Computed values

According to r2SCAN+rVV10, anatase TiO₂(001) with 5.5 HCl per nm² adsorbed on the clean surface (1.28 nm² cell) (remark: a rebuilt layer, which a real surface needn't reach; from a provisional projection; the starting surface has a lower form) has an average Cl–Ti ICOHP of added Cl bonded to 1 Ti of -3.26 eV and a mean Cl-Ti bond order (ICOBI) for added Cl bonded to 1 Ti of 0.61.